Simulation summary

With DFT (LDA), we obtain for tetragonal Ge1 Li2 Mg1 Te4 (I-4, no. 82) a polycrystalline shear modulus in the Voigt-Reuss-Hill approximation of 8.95 GPa, a VRH Young's modulus of 24.39 GPa, an elastic modulus C11 of 36.96 GPa, an elastic modulus C12 of 23.69 GPa and an elastic modulus C13 of 26.58 GPa.
Calculations on trigonal Cl6 Cs2 Zr1 (P-3m1, no. 164) (uniaxial strain ∥ [1-100]: +1.5%) with hybrid DFT (HSE06) yield a softest optical mode frequency at q = 0 (negative if unstable) of 34.64 cm^-1.
Calculations on tetragonal Ca1 Cl2 I2 Rb2 (I4/mmm, no. 139) (1.5 GPa) with DFT (r2SCAN) (remark: without LO-TO splitting) yield a highest optical phonon frequency at Γ of 319 cm^-1.
With DFT (r2SCAN), we obtain for LuNbO4 (Cmc21) an effective mass of electrons of 1.50 m_0.
With MS2, we obtain for TlMgAlI2Br4 (C2) (remark: doubtful: it includes the strain energy of another functional's geometry) an E_form of -1.2 eV atom⁻¹.
With SevenNet-0 (machine-learned potential), we obtain for monoclinic Ca1 O4 Sr1 (P2/c, no. 13) a bulk elastic modulus of 84 GPa.
Calculations on ZnAsS3 (C2/m) (+1.5% biaxial strain in the (001) plane, other dimensions held) with r2SCAN+D3(BJ) (remark: without LO-TO splitting) yield a highest optical phonon frequency at Γ of 414 cm^-1.
With DFT (r2SCAN), we obtain for tetragonal Ga1 Rh2 Ta1 (I4/mmm, no. 139) (fixed HfRh2Ga cell) an avg. NN distance rNN of 2.721 Å and a mean distance between the tantalum site and the 12 closest atoms of 2.806 Å.